DFT results

crystal	space group	system	theory	magnetic moment of Bi [μB]	relaxation volume [Å³]	shortest Bi-Cu distance [Å]	shortest Bi-Al distance [Å]
CuAl2	I4/mcm	Bi on Al's site	r²SCAN	0	15.2	2.71	2.82